- symmetric Σ5 [001] tilt grain boundary on the (210) plane of CsCl-type RuAl containing Co in place of Ru, GB solute coverage = 0.84 atoms nm⁻²: RPBE (remark: not checked against measurements; the functionals disagree on the sign) E_seg (best site, relative to the matching site in bulk RuAl, negative if bound) 0.04 eV